Calculated properties

NaLi2TlCl6 (R3) by r2SCAN meta-GGA → electron effective mass in the ab plane 1.3 mₑ, electron effective mass me* along the c direction 1.4 mₑ
orthorhombic YbReO3 (Pnma) by r2SCAN meta-GGA → electron effective mass me* along the c direction 0.98 mₑ, electron effective mass along the a axis 1.9 mₑ, conduction-band effective mass along b 3.3 mₑ
orthorhombic CaTbCuSe3 (Cmcm) by r2SCAN meta-GGA → electron effective mass along the a axis 0.35 mₑ, electron effective mass me* along the c direction 1.1 mₑ, conduction-band effective mass along b 1.5 mₑ
monoclinic C4H5CdN2O4P (P21/c) by r2SCAN+rVV10 → electron effective mass me* along the c direction 2.9 mₑ, conduction-band effective mass along b 8.1 mₑ, effective electron mass along a* 28 mₑ
monoclinic MnNpCl5 (C2/c) by r2SCAN+U+rVV10 → electron mass 3° off the [101] direction 36 mₑ
orthorhombic NH4PH2Se2 (Cmme) by r2SCAN+rVV10 → conduction-band effective mass along b 0.14 mₑ, electron effective mass along the a axis 2.4 mₑ, electron effective mass me* along the c direction 3.7 mₑ
triclinic C12H12CoN10O10S2 (P-1) by r2SCAN+rVV10 → conduction-band effective mass at 5° to the b direction 5.4 mₑ, electron effective mass at 12° from the a axis 23 mₑ
NaBeInBr4 (P21/m) by r2SCAN+rVV10 → electron mass 2° off the ab-plane normal 0.57 mₑ, conduction-band effective mass along b 0.84 mₑ, electron effective mass at 2° from the a axis 1.1 mₑ
TlAgPb2Cl6 (R3) by r2SCAN+rVV10 → electron effective mass in the ab plane 1.4 mₑ, electron effective mass me* along the c direction 1.5 mₑ
Sr2OSe (P21/c) by r2SCAN+rVV10 → electron mass 7° off the ab-plane normal 0.35 mₑ, electron effective mass at 7° from the a axis 0.39 mₑ, conduction-band effective mass along b 0.43 mₑ
defect stannite ZnGa2S4 by r2SCAN meta-GGA → electron effective mass in the ab plane 0.23 mₑ, electron effective mass me* along the c direction 0.28 mₑ
triclinic C8H16N6O6S2 (P-1) by r2SCAN+rVV10 → conduction-band effective mass at 4° to the b direction 2.6 mₑ, electron mass 13° off the [101] direction 31 mₑ, effective mass of electrons in the [10−1] direction 43 mₑ
triclinic C13H17N7O (P-1) by r2SCAN+rVV10 → electron mass 5° off the ab-plane normal 3.4 mₑ, electron effective mass at 17° from the a axis 21 mₑ, me* at 17° from the (010) plane normal 34 mₑ
Pb2PuO5 (C2/m) by r2SCAN meta-GGA → conduction-band effective mass along b 3.0 mₑ, me* at 14° from the (100) plane normal 14 mₑ, electron effective mass at 14° from the c axis 17 mₑ
monoclinic Ba2Mn3(SeO3)6 (P21/c) by r2SCAN+U → electron mass 17° off the [101] direction 8.9 mₑ, conduction-band effective mass along b 23 mₑ
tetragonal Nb2RuPtSn2 (I-42d) by r2SCAN meta-GGA → electron effective mass in the ab plane 0.29 mₑ, electron effective mass me* along the c direction 0.27 mₑ